Simulation summary

Crystal	Space group	System	Theory	Remark	Result
MnP4	Cc	-	PBEsol+DMFT	-	maximum long-time d-shell magnetic moment in the paramagnetic phase 0.089 μB; largest instantaneous d-electron local moment 1.688 μB
Hg7Se3Te4	Cm	neutral Hg vacancy (site 4 of 7), 42-atom cell, from the pure elements	N12	doubtful: it includes the strain energy of another functional's geometry	E_form 1.53 eV
Sc₂Co₃Ga(101̄0)	P6₃/mmc, hexagonal	8.6 Å thick film	HISS	-	mean density of states in a window of roughly ±0.2 eV centred on EF 0.369 states/eV per atom; spin polarization near the Fermi level -1.86 %; largest atomic spin magnetic moment 1.993 μB
IrRh₃(111)	Pm3̄m, cubic	10.9 Å thick film	DFT-LDA	-	mean density of states in a window of roughly ±0.2 eV centred on EF 1.486 states/eV per atom
Hf₂NbS₃Te₃	P3m1, trigonal	Sb_{Te} defect (site 2 of 3), 1 of 12 replaced	HSE03	-	mean density of states in a window of roughly ±0.4 eV centred on EF 0.387 states/eV per atom
MoPd₇	Fmmm, orthorhombic	Zn_{Pd} defect (next to 2 Mo and 10 Pd), 1 of 28 replaced	MACE-MPA-0 (machine-learned potential)	-	substitution energy -0.66 eV
Ca6Si2SO	C2/m	-	mBJ	-	calculated energy gap 1.03 eV
Na2ThF6	P-31m	(11-20) surface, 8.4 Å film	r²SCAN	-	VBM depth below vacuum 7.59 eV